Calculated properties

In4Ga3AlN8 [Pm], -2% equibiaxial strain in (001)
functional: GFN1-xTB (tight binding)
energy relative to the unstrained cell: 4.899 meV/atom
mean in-plane stress, positive in tension: -2.697 GPa

SnZrSe2Te2, free-standing 2D crystal, isotropic in-plane strain of +1.2%
functional: DFT (PBE)
energy relative to the unstrained cell: 2.386 meV/atom
mean in-plane stress, positive in tension: 0.690 N/m

zinc blende ZnS [F-43m], -2% biaxial strain in the (001) plane
functional: DFT-LDA
energy relative to the unstrained cell: 5.153 meV/atom
mean in-plane stress, positive in tension: -2.144 GPa

TaPtS4, free-standing 2D crystal, isotropic in-plane strain of +1.5%
functional: PET-MAD-S 1.6 (machine-learned potential)
energy relative to the unstrained cell: 3.887 meV/atom
mean in-plane stress, positive in tension: 1.141 N/m

NiTa2 [Fm-3m], +0.8% axial strain in the [001] direction
functional: PET-OMAD-S (machine-learned potential)
energy relative to the unstrained cell: 0.172 meV/atom
uniaxial stress, positive in tension: 0.430 GPa

SnSi7C8 [Cm], under +3% shear between [001] and [010]
functional: CHGNet 0.3.0+D3(BJ) (machine-learned potential)
energy relative to the unstrained cell: 1.405 meV/atom
shear stress: 1.440 GPa

Ga3AlAs4 [P-4m2], -1% biaxial strain in the (001) plane
functional: DFT (PBE)
energy relative to the unstrained cell: 1.612 meV/atom
mean in-plane stress, positive in tension: -1.106 GPa

Sn6SSe3Te2 [C2/m], -2.4% equibiaxial strain in (001)
functional: PET-OMat-S (machine-learned potential)
energy relative to the unstrained cell: 6.299 meV/atom
mean in-plane stress, positive in tension: -1.472 GPa

cassiterite (tin dioxide), +1.6% axial strain in the [001] direction
functional: LAK
energy relative to the unstrained cell: 2.587 meV/atom
uniaxial stress, positive in tension: 5.072 GPa

HT-clinoenstatite magnesium metasilicate, -1.5% equibiaxial strain in (001)
functional: r2SCAN meta-GGA
energy relative to the unstrained cell: 3.387 meV/atom
mean in-plane stress, positive in tension: -3.070 GPa

Hf2ZrS4Se2, sheet, +3.2% uniaxial strain along a shortest lattice vector
functional: PET-OMat-S (machine-learned potential)
energy relative to the unstrained cell: 8.128 meV/atom
uniaxial stress, positive in tension: 2.026 N/m

rocksalt zinc oxide, -1% equibiaxial strain in (110)
functional: DFT (PBE)
energy relative to the unstrained cell: 1.882 meV/atom
mean in-plane stress, positive in tension: -2.758 GPa